First-principles data

r2SCAN+rVV10 gives the band of the umbrella of CH3 bonded to Si (3 modes per cell) at the reacting site after the step O-H* + SiMe3(NMe2) → O-SiMe3* + HNMe2 on hydroxylated alpha-Al2O3 (1-102) carrying 4.1 × 10¹⁴ terminal and 4.1 × 10¹⁴ bridging OH per cm² (A_cell = 1.2 nm²) (remark: such values missed their lab check in r2SCAN+rVV10; the product may have lower forms) a lowest harmonic frequency in the band of 1250 cm^-1, a harmonic frequency ω of the band's highest-frequency mode of 1262 cm^-1, a harmonic infrared absorption frequency for surface-normal polarisation of 1262 cm^-1 and an IR frequency in the harmonic approximation, with the E-field along the surface of 1254 cm^-1. GGA-PBEsol gives the band of the symmetric Ru-C stretch of CH bonded to two C and Ru (mixed with the motion of the slab's own bonds; one mode per cell) at the reacting site after the step Si-H* + Ru(EtCp)(dmpd) → Si-Ru(EtCp)* + Hdmpd (dmpd = 2,4-dimethylpentadienyl) on H–Si(100)(2×1) with one Si–H bond per dimer atom (A_cell = 1.2 nm²) (remark: not checked against measurements; the product may have lower forms; less sure, as it couples to atoms that were held; rough, from few k-points) an absolute IR intensity A per cell (E ∥ surface, both directions summed) of 19 km/mol. PBEsol on HSE06 geometries predicts that the point defect Nb(Si) in zinc-blende SiGe (an ordered alloy, charge -1, spin 1, about Td symmetry, nucleus: Nb with 4 Ge at 2.53 Å, part of the defect and with the most spin) (remark: transition-metal guests' couplings missed their lab check; much of the isotropic part may be the PAW potential's error; the PAW potential put a test molecule's isotropic part far off; the orbital term is left out, and may be large) has a ⁹³Nb isotropic hyperfine coupling constant of 11.9 MHz. r2SCAN+rVV10 predicts that the ligand transfer O* + Hhfac → O-H* + hfac*, which hands hfac to a top Ca atom (originally bonded to 5 O) on bare CaO(100) (1.37 nm² cell) has a new O–Ca bond length in the product of 2.49 Å and a new H–O bond length in the product of 0.97 Å. harmonic transition-state theory on RPBE//rev-vdW-DF2 predicts that the elementary step SiHCl3* → SiCl3* + H* on Mo3Si(110) (Si termination) with PF3 pre-adsorbed at 3.7 per nm² (lateral cell area: 1.35 nm²) (remark: may be too fast, as any rise to the separated fragments isn't counted; the reactant is unbound in this method, so this means little) has a log10 k_fwd (s⁻¹) at 200 °C of 3.1, a log10 k_fwd (s⁻¹) at 300 °C of 4.6 and a log10 k_fwd (s⁻¹) at 400 °C of 5.7. r2SCAN meta-GGA gives a Ga atom (bonded to 5 O; 3.38 Å from the defect) at an O vacancy (charge +2; the missing O was bonded to 3 Ga; nearest metals Ga at 2.0 Å, Ga at 2.0 Å, Ga at 2.3 Å, Ga at 2.8 Å and Ga at 3.0 Å) in amorphous In-Ga oxide (In:Ga = 1:5) (remark: such values missed their lab check; a learned potential made the glass) a nuclear quadrupole coupling constant C_Q of ⁷¹Ga of 22.1 MHz and a quadrupolar asymmetry of 0.19. r2SCAN+rVV10 predicts that an m-Hf0.5Zr0.5O2 (010) slab in vacuum (P21/c, 6 cation layers) (layer-by-layer Hf/Zr alternation, 2 O per surface exchanged for F (2 F per O) in a 27 Å² cell) (remark: not checked against measurements) has a surface stress f along the 5.11 Å cell axis (f > 0 for tension) of 0.77 N/m, a surface stress component perpendicular to the 5.11 Å axis (positive in tension) of -0.77 N/m and an absolute value of the shear surface stress τxy with x parallel to the 5.11 Å lattice vector of 0.79 N/m. r2SCAN+rVV10 gives the band of the in-plane vibration of H bonded to three Mo (mixed with the up-and-down vibration of H bonded to three Mo; 2 modes per cell) at the reacting site after the step BH3 → BH2* + H* on bare (110)-oriented Mo (A_cell = 1.1 nm²) (remark: such values missed their lab check in r2SCAN+rVV10; the product may have lower forms) a lowest harmonic frequency in the band of 798 cm^-1 and a harmonic frequency ω of the band's highest-frequency mode of 812 cm^-1.